Simulation summary

Compound & Symmetry & Theory & Remark & Mixing energy relative to In$_3$GaP$_3$As and Al$_3$GaP$_3$As in the Cm structure [meV atom⁻¹] \\
\hline
Al$_2$InGaP$_3$As & Cm & PBE+rVV10L & doubtful: it includes the strain energy of another functional's geometry & 10.93 \\